First-principles data

| formula | symmetry | method | E_inv (HSE06, negative for inverted bands) [eV] | HSE06+SOC band gap [eV] | topological energy gap from the HSE06 hybrid functional [eV] |
|---|---|---|---|---|---|
| Si2S | Cmcm, No. 63 | HSE06 with spin-orbit coupling | 1.61 | 0.69 | 0.00 |
| CuHg2AlS4 | I-4, No. 82 | HSE06 with spin-orbit coupling | 1.37 | 1.37 | 0.00 |